Formula, Symmetry, System, Method, Theoretical smallest valence-to-conduction band gap at the same k-point [eV]
Ca₂SF₂, #164, +4.5% [0001]/[11̄00] shear strain, vdW-DF2, 3.233